Computed values

* CuGaO2 (P3m1): SevenNet-l3i5 (machine-learned potential) shear modulus (VRH average) 21.72 GPa, isotropic Young's modulus in the Voigt–Reuss–Hill (VRH) scheme 61.28 GPa, elastic constant C11 140.1 GPa, elastic constant C12 91.06 GPa, elastic constant C13 98.24 GPa, elastic constant C33 185.5 GPa
* monoclinic Al2In6N7P (Cm, #8): HSE06 calculated energy band gap 0.0 eV
* hexagonal MoSiC2 (P6_3mc, #186), 5 GPa: PW91 density of electronic states g(E) within roughly 0.2 eV on either side of the Fermi level 0.431 states/eV per atom
* monoclinic Sc4YN5 (C2/m, #12): mBJ (remark: doubtful) me* 0.33 m_e